Q: What does Quantum ESPRESSO (PBE, unrelaxed) give for YMg (B2) at magnesium richness 0?
A: The average surface energy is 0.958 J/m2, the A_{100}/A_total is 39.3 % and the proportion of the predominant facets is 58.7 %.

Q: What does our DFT code (PBE, five facets) give for NbMo (B2) at molybdenum richness 0.49?
A: The average surface energy is 2.45 J/m2, the spread of the work function Φ is 385 meV and the mean surface stress τ is 1.68 N/m.

Q: What does our DFT code (PBE, five facets) give for HfOs (B2) at osmium richness 0?
A: The average surface energy is 1.73 J/m2, the proportion of the predominant facets is 44.0 % and the mean surface stress τ is 1.94 N/m.

Q: What does VASP (PBEsol) give for L1_2 Cu3Pt at Pt richness 0.8?
A: The average surface energy is 1.79 J/m2 and the mean surface stress τ is 1.78 N/m.

Q: What does DFT-PBE give for AuZn (B2) at zinc richness 0.8?
A: The average surface energy is 0.748 J/m2 and the ⟨Φ⟩ is 4.60 eV.

Task: estimate the VASP (PBEsol) result for L1_2 Rh3V at V richness 0.8.
Answer: average surface energy 2.73 J/m2, spread of the work function Φ 353 meV and mean surface stress τ 0.180 N/m

Task: estimate the Quantum ESPRESSO (PBE, unrelaxed) result for AuMg (B2) at magnesium richness 0.8.
Answer: average surface energy 0.821 J/m2, proportion of the predominant facets 90.2 % and ⟨Φ⟩ 4.06 eV

Q: What does VASP (PBEsol) give for ZrRu (B2) at ruthenium richness 0.3?
A: The average surface energy is 2.01 J/m2, the A_{100}/A_total is 24.2 %, the spread of the work function Φ is 427 meV and the mean surface stress τ is 2.44 N/m.

Q: What does DFT-PBE give for L1_2 Ru3Ta at Ta richness 0.8?
A: The average surface energy is 2.44 J/m2 and the mean surface stress τ is 2.11 N/m.

Task: estimate the VASP (PBEsol) result for FCC aluminum.
Answer: average surface energy 0.991 J/m2, A_{100}/A_total 20.1 % and proportion of the predominant facets 79.9 %

Q: What does our DFT code (PBE, five facets) give for L1_2 Ir3Nb at Nb richness 0.2?
A: The average surface energy is 2.74 J/m2, the spread of the work function Φ is 178 meV and the mean surface stress τ is 2.60 N/m.

Q: What does DFT-PBE give for TaW (B2) at W richness 0?
A: The average surface energy is 2.49 J/m2, the spread of the work function Φ is 444 meV and the mean surface stress τ is 1.60 N/m.

Q: What does DFT-PBE give for L1_2 Ir3V at V richness 0.89?
A: The average surface energy is 2.69 J/m2 and the spread of the work function Φ is 422 meV.

Task: estimate the DFT-PBE result for TiRu (B2) at ruthenium richness 0.02.
Answer: average surface energy 1.87 J/m2 and spread of the work function Φ 134 meV

Task: estimate the DFT code (PBE, five facets) result for RuAl (B2) at Al richness 0.27.
Answer: average surface energy 1.86 J/m2, proportion of the predominant facets 70.6 % and spread of the work function Φ 524 meV

Task: estimate the Quantum ESPRESSO (PBE, unrelaxed) result for L1_2 Au3Cu at Cu richness 0.2.
Answer: average surface energy 0.862 J/m2, proportion of the predominant facets 58.8 % and ⟨Φ⟩ 4.91 eV

Q: What does VASP (PBEsol) give for Rh3Ta (L12) at Ta richness 0.8?
A: The average surface energy is 2.82 J/m2, the spread of the work function Φ is 402 meV and the mean surface stress τ is 2.01 N/m.